Calculated properties

1. a-In2O3, O atom (neighbours In at 2.11 Å (which has 5 O), In at 2.19 Å (6 O), In at 2.31 Å (6 O), In at 2.34 Å (6 O), In at 2.62 Å (6 O); 2.44 Å from the defect) at an O vacancy (charge +2; the missing O was bonded to 3 In; nearest metals In at 2.2 Å, In at 2.3 Å, In at 2.4 Å, In at 3.1 Å and In at 3.2 Å): HSE06 ΔSCF on r2SCAN geometries (remark: not checked against measurements; a learned potential made the glass; without the cell's charged background, about 0.2 eV higher per unit of positive charge) O 1s chemical shift in binding energy, referenced to the average of all O sites in the defect-free film 0.41 eV
2. HfO2/SiO2 on a (110)-oriented silicon substrate, O atom (bonded to 2 Si at 1.67 to 1.71 Å with an angle of 121°; 2.6 Å from the defect's centre; 0.9 Å into the amorphous SiO2 from the Si/SiO2 interface at the channel's upper face) at an O vacancy (charge 0; 2.2 Å into the amorphous SiO2 from the SiO2/HfO2 interface nearest the channel's upper face) in a stack: PBEsol ΔSCF on HSE06 geometries (remark: atoms' shifts narrowly missed their lab check; one small model of the interface) O 1s binding energy shift with respect to the same atom without the defect -0.60 eV, initial-state contribution to the O 1s core-level shift relative to the same atom without the defect -0.36 eV, final-state contribution to the O 1s core-level shift relative to the same atom without the defect -0.24 eV
3. monoclinic gallium oxide, In at the Ga position adjacent to Ti at the Ga position, charge +1, on the Ga site with 6 O at 1.94 to 2.07 Å, atom: O with 1 Ga at 1.87 Å, 1 Ti at 1.87 Å and 1 In at 2.16 Å, 1.9 Å from the defect: r2SCAN ΔSCF (remark: such values missed their lab check) ΔEB(O 1s) relative to the same site in the perfect lattice 0.64 eV, O 1s BE shift referenced to the mean over O sites in the pristine host 0.42 eV, initial-state component of the oxygen 1s XPS chemical shift, referenced to the same crystallographic site in the defect-free host 0.95 eV, screening contribution to the O 1s binding-energy shift with respect to the corresponding site in the pristine crystal -0.31 eV
4. bare NiSi(010), in the setting Pnma, whose b is the shortest axis, O atom (bonded to C; O-C 1.16 Å; one of 3 alike) of intact adsorbed Ni(CO)4, coverage 0.89 per nm²: PBEsol ΔSCF on r2SCAN+rVV10 geometries (remark: not checked against measurements; the thin slab distorts; the surface is metastable, as it has a lower form; partly dissociated, with a bond stretched by over 18%; at best metastable, as a reacted form is lower) O 1s BE shift (after adding the work function of the surface without adsorbates, reference: O attached to C in Ni(CO)4 vapor) -3.58 eV
5. OH- and H-passivated Ge(100)-2×1 (one of each per dimer, OH lining one side of the row and H the other), O atom (in HO4Ru; bonded to Ru, and to Ge of the surface) of reacted RuO4 (turned into HO4Ru (with H from the slab, on Ge)), areal coverage of 0.78 per square nanometer: r2SCAN ΔSCF on r2SCAN+rVV10 geometries (remark: not checked against measurements; other products may be lower) O 1s core-electron binding energy shift (ΔCEBE) relative to O bound to Ru in an isolated RuO4 molecule -4.74 eV, initial-state contribution to the O 1s core-level shift relative to O bonded to Ru in gas-phase RuO4 -2.73 eV, electronic relaxation part of the oxygen 1s XPS shift, referenced to O attached to Ru in RuO4 vapour -2.01 eV
6. clean CoSi2(111) surface with Si–Co–Si trilayer termination, O atom (bonded to Ru, and to Si of the surface; one of 4 alike) of intact adsorbed RuO4, areal coverage of 0.91 per square nanometer: r2SCAN ΔSCF on r2SCAN+rVV10 geometries (remark: not checked against measurements; partly dissociated, with a bond stretched by over 18%; may be in another magnetic state; at best metastable, as a reacted form is lower; a bond of the surface opens) O 1s BE shift (after adding the work function of the surface without adsorbates, reference: O attached to Ru in RuO4 vapor) -5.25 eV, O 1s BE shift, initial-state part (adsorbate-free surface WF added, reference: O bonded to Ru in gas-phase RuO4) -2.25 eV, O 1s BE shift due to final-state effects, referenced to O bound to Ru in RuO4 vapor (WF of the adsorbate-free surface added to the BE) -3.00 eV
7. SiO2 on relaxed Si0.25Ge0.75(001), O atom (bonded to 2 Si at 1.61 to 1.65 Å with an angle of 135°; 3.4 Å from the defect's centre; 1.4 Å into the amorphous SiO2 from the interface) at a Ge dangling bond (backed by two Si and one Ge) (charge -1; 0.7 Å into the Si0.25Ge0.75 from the interface) in a stack: HSE06 ΔSCF (remark: atoms' shifts narrowly missed their lab check; one small model of the interface; the alloy is an ordered stand-in) O 1s binding energy shift with respect to the same atom without the defect -0.74 eV
8. amorphous HfO2 on amorphous InGa3Zn2O8, O atom (bonded to 1 Ga at 1.81 Å and 2 Zn at 1.92 to 1.93 Å; 5.3 Å from the defect's centre; 0.3 Å into the amorphous InGa3Zn2O8 from the interface) at an O vacancy (charge 0; 1.1 Å into the amorphous HfO2 from the interface) in a stack: PBEsol ΔSCF on HSE06 geometries (remark: atoms' shifts narrowly missed their lab check; one small model of the interface) EB − ⟨EB⟩ for O 1s (average taken inside the amorphous InGa3Zn2O8 without the defect) -0.81 eV, O 1s binding energy shift due to initial-state effects, relative to the line averaged over the interior of the amorphous InGa3Zn2O8 before the defect is introduced -0.79 eV, core-hole relaxation contribution to the O 1s chemical shift vs. the defect-free a-InGa3Zn2O8 interior average -0.02 eV
9. all-amorphous Al2O3-on-InGa3Zn2O8 stack, O atom (bonded to 1 H at 0.97 Å, 1 Zn at 2.01 Å and 1 Sn at 2.02 Å; bonded to the added H and Sn; 1.5 Å into the amorphous InGa3Zn2O8 from the interface) at Sn on Ga's site with added H (charge +2; 0.6 Å into the amorphous InGa3Zn2O8 from the interface) in a stack: HSE06 ΔSCF (remark: atoms' shifts narrowly missed their lab check; one small model of the interface; includes a wider rearrangement of the stack; an unsure alignment) EB − ⟨EB⟩ for O 1s (average taken inside the amorphous InGa3Zn2O8 without the defect) 1.08 eV
10. all-amorphous HfO2-on-SiO2 stack, O atom (bonded to 1 H at 0.99 Å and 2 Hf at 2.19 Å; bonded to the added H; 6.0 Å into the amorphous HfO2 from the other interface) at interstitial H (charge +1; 5.8 Å into the amorphous HfO2 from the interface) in a stack: PBEsol ΔSCF on HSE06 geometries (remark: atoms' shifts narrowly missed their lab check; one small model of the interface) EB − ⟨EB⟩ for O 1s (average taken inside the amorphous HfO2 without the defect) 0.94 eV, O 1s binding energy shift due to initial-state effects, relative to the line averaged over the interior of the amorphous HfO2 before the defect is introduced 0.46 eV, core-hole relaxation contribution to the O 1s chemical shift vs. the defect-free a-HfO2 interior average 0.48 eV
11. α-cristobalite SiO2(101) slab with single (Q3) silanols at a coverage of 4.9 nm⁻², O atom (in ClHO2V; bonded to V) of the adsorbed product of the step O-VOCl2* + H2O → O-VOCl(OH)* + HCl (earlier: VOCl3 binds at O-H and loses Cl as HCl), areal coverage of 0.61 per square nanometer: r2SCAN ΔSCF on r2SCAN+rVV10 geometries (remark: not checked against measurements; the product may have lower forms) O 1s core-electron binding energy shift (ΔCEBE) relative to O bound to V in an isolated VOCl3 molecule -1.29 eV, initial-state contribution to the O 1s core-level shift relative to O bonded to V in gas-phase VOCl3 -0.72 eV, electronic relaxation part of the oxygen 1s XPS shift, referenced to O attached to V in VOCl3 vapour -0.57 eV
12. aminated (001)-oriented monoclinic HfO2 with surface densities of 3.8 nm⁻² for bridging NH2 and 3.8 nm⁻² for bridging OH, O atom (in CO2; bonded to C, and to 2 Hf of the surface) of reacted CO2 (turned into CH2NO2 (with NH2 from the slab, on Hf)), areal coverage of 0.95 per square nanometer: PBEsol ΔSCF on r2SCAN+rVV10 geometries (remark: not checked against measurements; the surface is metastable, as it has a lower form; other products may be lower) O 1s core-electron binding energy shift (ΔCEBE) relative to O bound to C in an isolated CO2 molecule -4.56 eV
13. amorphous gallium zinc oxide with an atomic Ga:Zn ratio of 1:1, O atom (of those within 4 Å) whose 1s level changes most at an O vacancy holding one H (charge -1; with two electrons trapped on metals): r2SCAN ΔSCF (remark: not checked against measurements; a learned potential made the glass; without the cell's charged background, about 0.2 eV higher per unit of positive charge; some sites may ionize in a larger cell; some sites aren't minima in HSE06; some sites include a lasting rearrangement of the glass) mean core-level binding-energy shift ΔEB of O 1s (7 sites bonded to 1 Ga and 2 Zn, zero at the O average of the defect-free film) -0.52 eV
14. amorphous indium gallium oxide with an atomic In:Ga ratio of 3:1, O atom (neighbours In at 2.14 Å (which has 4 O), In at 2.15 Å (5 O), In at 2.29 Å (5 O), In at 2.37 Å (6 O)), undefected host, quenched structure no. 6: HSE06 ΔSCF on r2SCAN geometries (remark: not checked against measurements; a learned potential made the glass) O 1s chemical shift in binding energy, referenced to the average of all O sites in the defect-free film 0.59 eV
15. (010)-oriented monoclinic HfO2 between two (001)-oriented TiN electrodes with O added at an areal density of 3.7 nm⁻², O atom (bonded to 3 Hf at 2.01 to 2.15 Å; 2.7 Å from the defect's centre; 4.3 Å into the monoclinic HfO2(010) from the electrode's outer plane) at N on O's site (2.1 Å into the monoclinic HfO2(010) from the electrode's outer plane) in a stack: r2SCAN ΔSCF (remark: atoms' shifts narrowly missed their lab check; one small model of the interface) O 1s binding energy shift with respect to the same atom without the defect -0.18 eV
16. Al2O3 on 4H-SiC(0001), O atom (bonded to 1 H at 0.96 Å and 2 Al at 1.82 to 1.98 Å; bonded to the added H; 3.2 Å into the amorphous Al2O3 from the interface at the Si face (0001) of 4H-SiC) at interstitial H (charge +1; 4.0 Å into the amorphous Al2O3 from the interface at the Si face (0001) of 4H-SiC) in a stack: PBEsol ΔSCF on HSE06 geometries (remark: atoms' shifts narrowly missed their lab check; one small model of the interface) EB − ⟨EB⟩ for O 1s (average taken inside the amorphous Al2O3 without the defect) 2.00 eV, O 1s binding energy shift due to initial-state effects, relative to the line averaged over the interior of the amorphous Al2O3 before the defect is introduced 1.75 eV, core-hole relaxation contribution to the O 1s chemical shift vs. the defect-free a-Al2O3 interior average 0.25 eV
17. amorphous mixed oxide of indium, gallium and zinc in the atomic proportions 2:1:2, O atom (neighbours In at 2.03 Å (which has 4 O), Zn at 2.05 Å (3 O), In at 2.13 Å (5 O), In at 2.29 Å (6 O); 2.96 Å from the defect) at an O vacancy with one H 2.2 Å away (charge -1; as H on metal; the missing O was bonded to 1 In and 3 Zn; the metals nearest to the vacant site are Zn at 1.5 Å, In at 1.9 Å, Zn at 2.4 Å, Zn at 2.5 Å and Zn at 3.7 Å): r2SCAN ΔSCF (remark: not checked against measurements; a learned potential made the glass; metals trap two of the electrons, and in HSE06 such forms are almost never as stable as charge +1; without the cell's charged background, about 0.2 eV higher per unit of positive charge) O 1s chemical shift in binding energy, referenced to the average of all O sites in the defect-free film 0.20 eV
18. SiO2-on-silicon system with (111) substrate orientation, O atom (bonded to 2 Si at 1.62 to 1.66 Å with an angle of 136°; 3.6 Å from the defect's centre; 0.5 Å into the amorphous SiO2 from the interface) at a Si dangling bond (backed by three Si, a centre of the Pb family) (charge 0; spin moment 1 μB; 1.1 Å into the Si from the interface) in a stack: r2SCAN ΔSCF on HSE06 geometries (remark: atoms' shifts narrowly missed their lab check; one small model of the interface; the mean of any spin-split line) EB − ⟨EB⟩ for O 1s (average taken inside the amorphous SiO2 without the defect) -1.10 eV
19. all-amorphous HfO2-on-InGaZn4O7 stack, O atom (bonded to 1 H at 0.97 Å and 2 Hf at 2.24 to 2.31 Å; bonded to the added H; 0.3 Å into the amorphous HfO2 from the interface) at an O vacancy with added 2 H (charge +4; 0.5 Å into the amorphous InGaZn4O7 from the interface) in a stack: PBEsol ΔSCF on HSE06 geometries (remark: atoms' shifts narrowly missed their lab check; one small model of the interface; includes a wider rearrangement of the stack; an unsure alignment; atoms move off their sites; the passivant doesn't stay bonded at the defect; the defect has rebonded away from its first site) O 1s binding energy shift with respect to the same atom without the defect 1.98 eV, initial-state contribution to the O 1s core-level shift relative to the same atom without the defect 1.41 eV, final-state contribution to the O 1s core-level shift relative to the same atom without the defect 0.57 eV
20. hydroxylated wurtzite ZnO(0001), with 5.6 bridging OH per nm², O atom (in CHO2; bonded to C, and to Zn of the surface; one of 2 alike) of the adsorbed product of the step OH* + HCOOH → O2CH* + H2O, coverage 0.92 per nm²: PBEsol ΔSCF on r2SCAN+rVV10 geometries (remark: not checked against measurements; the slab has an unscreened polarization field; the product may have lower forms) O 1s core-electron binding energy shift (ΔCEBE) relative to O bound to C in an isolated HCOOH molecule -3.33 eV
21. HfO2/SiO2 on Si0.75Ge0.25(001) strained to Si, O atom (bonded to 1 Si at 1.62 Å and 1 Al at 1.69 Å with an angle of 133°; bonded to the added Al; 0.1 Å into the amorphous SiO2 from the Si0.75Ge0.25/SiO2 interface at the channel's lower face) at a Si dangling bond (backed by two Ge and one O) with Al in place of the Si (charge 0; 0.7 Å into the Si0.75Ge0.25 from the Si0.75Ge0.25/SiO2 interface at the channel's lower face) in a stack: r2SCAN ΔSCF on HSE06 geometries (remark: atoms' shifts narrowly missed their lab check; one small model of the interface; the alloy is an ordered stand-in) O 1s core-electron binding energy (CEBE) minus its mean inside the amorphous SiO2 on the channel's top face without the defect -1.78 eV
22. interface model of orthorhombic Hf0.5Zr0.5O2(100) on a-SiO2, O atom (bonded to 1 Si at 1.63 Å, 1 Zr at 2.15 Å and 1 Hf at 2.24 Å; 2.8 Å from the defect's centre; at the interface) at an O vacancy (charge -2; 0.4 Å into the orthorhombic Hf0.5Zr0.5O2 from the interface) in a stack: r2SCAN ΔSCF on HSE06 geometries (remark: atoms' shifts narrowly missed their lab check; one small model of the interface; the alloy is an ordered stand-in) O 1s BE shift with respect to the mean line of pristine o-Hf0.5Zr0.5O2 -0.11 eV
23. amorphous mixed oxide of indium, gallium and zinc in the atomic proportions 1:2:1, O atom (neighbours Ga at 1.80 Å (which has 4 O), Zn at 1.96 Å (3 O), Ga at 2.07 Å (6 O); 2.69 Å from the defect) at an O vacancy holding two H (charge 0; as two H on metals; the missing O was bonded to 2 Ga and 1 Zn; nearest metals Ga at 1.7 Å, Zn at 2.6 Å, Ga at 2.6 Å, Ga at 3.1 Å and Ga at 3.1 Å): LAK ΔSCF on r2SCAN geometries (remark: not checked against measurements; a learned potential made the glass; includes a lasting rearrangement of the glass) O 1s chemical shift in binding energy, referenced to the average of all O sites in the defect-free film -0.43 eV
24. HfO2-on-germanium system with (001) substrate orientation, O atom (bonded to 1 Ge at 1.75 Å and 1 Hf at 2.10 Å with an angle of 155°; 3.2 Å from the defect's centre; 0.6 Å into the amorphous HfO2 from the interface) at a Ge dangling bond (backed by three Ge) with added F (charge 0; 0.1 Å into the amorphous HfO2 from the interface) in a stack: PBEsol ΔSCF on HSE06 geometries (remark: atoms' shifts narrowly missed their lab check; one small model of the interface; includes a wider rearrangement of the stack; atoms move off their sites) EB − ⟨EB⟩ for O 1s (average taken inside the amorphous HfO2 without the defect) -0.51 eV, O 1s binding energy shift due to initial-state effects, relative to the line averaged over the interior of the amorphous HfO2 before the defect is introduced 0.24 eV, core-hole relaxation contribution to the O 1s chemical shift vs. the defect-free a-HfO2 interior average -0.75 eV